| Crystal | Space group | Case | Functional | Remark | Result |
|---|---|---|---|---|---|
| W(110) + 3.5 I/nm² (adsorbed on the bare surface) | - | reaction I(g) → I(surface), 0.85 nm^2 surface supercell | rev-vdW-DF2//r2SCAN+rVV10 | r2SCAN+rVV10 missed its lab check | ΔEr averaged over coverage from 0 to this value -3.60 eV |
| the reaction Ir(C2H4)2(Cp)* + O* → Ir(C2H4)2* + cyclo[CH(O)CHCHCHCH]* on Ir(211) | - | - | harmonic transition-state theory on optB88-vdW//rev-vdW-DF2 | the same calculation in rev-vdW-DF2 missed its lab check on barriers; an adsorbate's ring lies on the surface, and has nearly left its metal; the barrier may be far too high, as the path may not begin at the reactant's lowest pose; only an estimate, as no saddle converged | base-10 logarithm of the per-site forward rate constant in s⁻¹ at 200 °C and unit coverages -10.3; base-10 logarithm of the per-site forward rate constant in s⁻¹ at 300 °C and unit coverages -6.0; base-10 logarithm of the per-site forward rate constant in s⁻¹ at 400 °C and unit coverages -3.0 |
| amorphous SiO2 containing 1.4 free OH per nm² | - | ligand transfer O* + CF4 → O-CF3* + F*, which hands F to a top Si atom (originally bonded to 4 O), 1.45 nm^2 surface supercell | r2SCAN+rVV10 | one patch of a glass that a learned potential made; the site is in a strained three-membered ring; the surface is metastable, as it has a lower form | r(F-Si) at the TS, bond formed 1.76 angstrom; r(C-O) at the TS, bond formed 2.19 angstrom; carbon-fluorine distance in the transition-state geometry, for the bond that breaks 2.06 angstrom; ω_imag at the TS, lower bound on its absolute value 305 cm^-1 |
| Ga-Zn-O in the amorphous phase (Ga:Zn at. ratio 1:1) | - | O atom (neighbours Ga at 1.85 Å (which has 3 O), Ga at 1.87 Å (4 O), Zn at 1.94 Å (4 O); 2.4 Å from the defect) at an O vacancy with one H 3.2 Å away (charge 0; as H on metal; the missing O was bonded to 2 Ga and 1 Zn; the metals nearest to the vacant site are Ga at 1.6 Å, Zn at 1.7 Å, Zn at 2.6 Å, Ga at 3.1 Å and Ga at 3.2 Å) | LAK on r2SCAN geometries | a learned potential made the glass; this form is never the stable one in HSE06 | s-orbital spin population in the atom's PAW sphere 0.002 electrons; p component of the local spin magnetization in the PAW sphere 0.039 electrons |
| In-Zn-O in the amorphous phase (In:Zn at. ratio 1:3) | - | O atom (bonded to 4 Zn; 3.38 Å from the defect) at an O vacancy with one H 3.4 Å away (charge -1; as H on metal; the missing O was bonded to 4 Zn; the metals nearest to the vacant site are In at 1.8 Å, Zn at 1.9 Å, Zn at 1.9 Å, Zn at 2.7 Å and Zn at 3.1 Å) | DFT (r2SCAN) | such values missed their lab check; a learned potential made the glass; it may ionize in a larger cell; metals trap two of the electrons, and in HSE06 such forms are almost never as stable as charge +1 | ¹⁷O C_Q 2.67 MHz; electric-field-gradient (EFG) asymmetry η 0.31 |
| SiO2 on Si0.5Ge0.5(001) pseudomorphic to Si | - | Si dangling bond (backed by two Si and one Ge, a centre of the Pb family) near the interface, 0.9 Å into the Si0.5Ge0.5 from interface 1, total charge 0, reaction: Si-F + H2O → Si-OH + HF | HISS + transition-state theory with a kT/h prefactor | one path at one site in one model; not checked against measurements | log10 kr (s⁻¹, ZPE-corrected, T = 125 °C) 0.3; log10 kr (s⁻¹, ZPE-corrected, T = 400 °C) 5.7 |
| diamond cubic Si | Fd-3m | (Ga_Si + V_Si) complex, lowest-energy configuration for each charge state | DD-r2SCAN | - | algebraically smallest eigenvalue of Pij, the elastic dipole tensor, in the 0 charge state (positive if the crystal expands) -11.4 eV; intermediate eigenvalue of the elastic dipole tensor in charge state 0 (positive for lattice expansion) -4.3 eV; maximum eigenvalue of the elastic dipole tensor Pij for q = 0 (positive = expansive) 2.3 eV |
| tantalum nitride (TaN) | P-6m2 | Rh diffusion via vacancies, substitutional on the Ta site, paired with V_Ta | RPBE on r2SCAN geometries | not checked against measurements | vacancy–solute binding energy, positive for attraction 0.89 eV |
| Pt on Si's site with added H near the interface of SiO2 on Si0.75Ge0.25(001) strained to Si | - | located in Si0.75Ge0.25, interface 1 at a distance of 3.4 Å | hybrid DFT (HSE06) | one site in one model; shallow levels aren't counted | stable charge state at the VBM of Si0.75Ge0.25 0.00 e; q(EF = E_CBM), Si0.75Ge0.25 -1 e |
| bare Ru(0001) | - | band of the scissor of NH2 bonded to two Ru (one mode per cell) at the reacting site before the step NH2* → NH* + H* (earlier: NH2 is adsorbed alone), 1.0 nm² cell | DFT (PBEsol) | such values missed their lab check in r2SCAN+rVV10 | ν̃_harm 1472 cm^-1 |
| shorted MIM structure with VN(001) plates and a (001)-oriented P4mm PbTiO3 insulator | - | film of 16 cation layers with TiO2 bottom and PbO top terminations, rocksalt VN electrodes matched to the film in-plane lattice, sharp interfaces, monodomain | RPBE on r2SCAN+rVV10 geometries | not checked against measurements; the electrode is strained by up to 5.3%; sensitive to spin; carriers spilled into the film in r2SCAN+rVV10, so barriers and fields reflect a pinned band edge, not the interface; electrons in the film probably pin an interface's barrier; sensitive to the k-mesh; such voltages were far off in lab checks, mostly with the wrong sign | built-in potential Vbi (n-type Schottky barrier at the top electrode minus that at the bottom, at D = 0) -0.04 V |
| H diffusing along the Ir(111)/TiN(111) CSL interface (N termination) | - | periodic interface cell with 16:13 surface cells, 13.9° between the lattices, TiN strain 0.8% × 0.8% | DFT (r2SCAN) | this method missed its lab check; an idealized interface | Arrhenius activation energy for diffusion along [-101], including any point-defect formation term 0.91 eV; Arrhenius activation energy for diffusion along [1-21], including any point-defect formation term 0.91 eV; activation energy difference relative to bulk diffusion, along the easiest direction 0.61 eV; minimum Qgb plus segregation energy, relative to lattice diffusion -0.56 eV |